amorphous Al2O3, reaction Al-O + CH3OH → Al-OCH3 + H-O of one molecule with one Al-O bond, at one 1.73 Å bond picked for a low transition state, with the attacked Al bonded to 4 O, and the leaving O to 3 Al at angles of 127° and 134° to the bond
functional: PBE0-D3(BJ) on r2SCAN+rVV10 geometries
remark: a learned potential made the glass; the attacked bond doesn't fully break
computed gap of the cell at Γ (at the transition state): 6.35 eV
computed gap of the cell at Γ (in the product): 6.08 eV

hydrogenated amorphous silicon carbonitride (a-SiCN:H, 21 at.% H, Si46N32C26H28 cell), reaction Si-H + HF → Si-F + H2 of one molecule with one Si-H bond, at one 1.49 Å bond picked as typical, with the attacked Si bonded to H at 1.49, N at 1.87, C at 1.88 and C at 1.98 Å, and the leaving H to 1 Si
functional: PBE0-D3(BJ) on r2SCAN+rVV10 geometries
remark: the glass is a bond-switching model; this glass's gap and easiest reactions may be those of defects
computed gap of the cell at Γ (before the molecule comes): 3.42 eV
computed gap of the cell at Γ (with the molecule beside it, before it reacts): 3.41 eV
computed gap of the cell at Γ (at the transition state): 3.40 eV
computed gap of the cell at Γ (in the product): 3.39 eV

hydrogenated amorphous silicon carbonitride (a-SiCN:H, 39 at.% H, Si36N22C28H54 cell), reaction Si-C + HBr → Si-Br + H-C of one molecule with one Si-C bond, at one 1.89 Å bond picked for a low transition state, with the attacked Si bonded to 1 H, 2 N and 1 C, and the leaving C to 1 H and 3 Si at angles of 99°, 112° and 124° to the bond
functional: PBE0-D3(BJ) on r2SCAN+rVV10 geometries
remark: the glass is a bond-switching model; the highest of 2 saddles
computed gap of the cell at Γ (at the transition state): 5.66 eV

Ta2O5 glass, reaction Ta-O + NH3 → Ta-NH2 + H-O of one molecule with one Ta-O bond, one bond chosen as representative, 2.13 Å long, coordination 6 O at the attacked Ta and 3 Ta at the leaving O, angles to the bond at that O 98° and 147°
functional: PBE0-D3(BJ) on r2SCAN+rVV10 geometries
remark: a learned potential made the glass; the attacked bond doesn't fully break
computed gap of the cell at Γ (at the transition state): 4.69 eV
computed gap of the cell at Γ (in the product): 5.54 eV

InGaZnO4 glass, reaction Zn-O + HF → Zn-F + H-O of one molecule with one Zn-O bond, at one 1.97 Å bond picked as typical, with the attacked Zn bonded to 5 O, and the leaving O to 1 Ga, 1 Zn and 1 In at angles of 99° and 126° to the bond
functional: PBE0-D3(BJ) on r2SCAN+rVV10 geometries
remark: a learned potential made the glass; the molecule falls apart with no barrier; the attacked bond doesn't fully break
computed gap of the cell at Γ (in the product): 3.23 eV

H-containing amorphous SiBCN (8 at.% H, simulated as Si28B24N54C8H10), reaction B-C + H2O → B-OH + H-C of one molecule with one B-C bond, for one typical 1.61 Å bond joining the target B (neighbors: 2 N, 1 C) to the leaving C (neighbors: 1 B, 3 Si, angles to this bond 102°, 110° and 132°)
functional: PBE0-D3(BJ) on r2SCAN+rVV10 geometries
remark: the glass is a bond-switching model; this glass's gap and easiest reactions may be those of defects; a higher saddle may lie on the way
computed gap of the cell at Γ (at the transition state): 4.30 eV

Si4O5N2 glass, reaction Si-N + NH3 → Si-NH2 + H-N of one molecule with one Si-N bond, one bond chosen as representative, 1.71 Å long, coordination 4 N at the attacked Si and 3 Si at the leaving N, angles to the bond at that N 113° and 129°
functional: PBE0-D3(BJ) on r2SCAN+rVV10 geometries
remark: a learned potential made the glass
computed gap of the cell at Γ (before the molecule comes): 6.07 eV
computed gap of the cell at Γ (with the molecule beside it, before it reacts): 5.87 eV

HfO2 glass, reaction Hf-O + HCl → Hf-Cl + H-O of one molecule with one Hf-O bond, one representative scissile bond (2.12 Å), attacked Hf centre bound to 7 O, leaving-group O bound to 4 Hf at 97°, 103° and 104° to the scissile bond
functional: r2SCAN+rVV10
remark: a learned potential made the glass; the molecule falls apart with no barrier; the attacked bond doesn't fully break
computed gap of the cell at Γ (in the product): 4.10 eV

borophosphosilicate glass (Si28B6P4O75, B:P:Si = 3:2:14), reaction Si-O + H2O → Si-OH + H-O of one molecule with one Si-O bond, one site selected for low TS energy, d(Si–O) = 1.66 Å, ∠Si–O–P = 123°, attacked Si with 4 O neighbors, leaving O with 1 P and 1 Si
functional: PBE0-D3(BJ) on r2SCAN+rVV10 geometries
remark: the glass is a bond-switching model
computed gap of the cell at Γ (before the molecule comes): 7.81 eV

MgSiO3 glass, reaction Mg-O + HF → Mg-F + H-O of one molecule with one Mg-O bond, one site selected for low TS energy, d(Mg–O) = 1.86 Å, ∠Mg–O–Si = 148°, attacked Mg with 5 O neighbors, leaving O with 1 Si and 1 Mg
functional: PBE0-D3(BJ) on r2SCAN+rVV10 geometries
remark: a learned potential made the glass
computed gap of the cell at Γ (before the molecule comes): 6.43 eV

ZrO2 glass, reaction Zr-O + H2 → Zr-H + H-O of one molecule with one Zr-O bond, at one 2.16 Å bond selected for low product energy, attacked Zr coordinated by 6 O, leaving O by 3 Zr, Zr–O–Zr angles of 101° and 102° to the breaking bond
functional: r2SCAN+rVV10
remark: a learned potential made the glass; the attacked bond doesn't fully break
computed gap of the cell at Γ (at the transition state): 3.93 eV
computed gap of the cell at Γ (in the product): 3.67 eV

H-containing amorphous SiOCN (11 at.% H, simulated as Si40O40N18C10H14), reaction Si-O + NH3 → Si-NH2 + H-O of one molecule with one Si-O bond, at one 1.68 Å bond picked for a low transition state, with the attacked Si bonded to 2 O, 1 N and 1 C, and the leaving O to 2 Si at an angle of 153° to the bond
functional: PBE0-D3(BJ) on r2SCAN+rVV10 geometries
remark: the glass is a bond-switching model; the highest of 2 saddles
computed gap of the cell at Γ (at the transition state): 6.34 eV

ZrSiO4 glass, reaction Zr-O + H2O → Zr-OH + H-O of one molecule with one Zr-O bond, breaking one 2.09 Å bond, chosen for its low saddle-point energy, between an attacked Zr with 5 O ligands and a leaving O linking 3 Zr at 98° and 149° to the bond
functional: r2SCAN+rVV10
remark: a learned potential made the glass; the attacked bond doesn't fully break
computed gap of the cell at Γ (at the transition state): 4.28 eV
computed gap of the cell at Γ (in the product): 4.30 eV

SiO2 glass, reaction Si-O + HF → Si-F + H-O of one molecule with one Si-O bond, for one 1.62 Å Si–O bond chosen for its low-energy transition state, attacked Si coordinated by 4 O, leaving O by 2 Si, Si–O–Si angle 128°
functional: r2SCAN+rVV10
remark: a learned potential made the glass
computed gap of the cell at Γ (before the molecule comes): 6.27 eV
computed gap of the cell at Γ (with the molecule beside it, before it reacts): 6.26 eV
computed gap of the cell at Γ (in the product): 6.17 eV

hydrogenated amorphous silicon carbide (SiC:H) with 42% H (modelled as Si40C44H60), reaction Si-Si + H2O → Si-OH + H-Si of one molecule with one Si-Si bond, at one 2.41 Å bond picked as typical, with the attacked Si bonded to 3 C and 1 Si, and the leaving Si to 3 C and 1 Si at angles of 100°, 104° and 118° to the bond
functional: r2SCAN+rVV10
remark: the glass is a bond-switching model; the highest of 2 saddles
computed gap of the cell at Γ (at the transition state): 2.15 eV

HfAl2O5 glass, reaction Al-O + NH3 → Al-NH2 + H-O of one molecule with one Al-O bond, one bond chosen as representative, 1.82 Å long, coordination 5 O at the attacked Al and 3 Al at the leaving O, angles to the bond at that O 98° and 132°
functional: PBE0-D3(BJ) on r2SCAN+rVV10 geometries
remark: a learned potential made the glass; the attacked bond doesn't fully break
computed gap of the cell at Γ (at the transition state): 6.39 eV
computed gap of the cell at Γ (in the product): 5.76 eV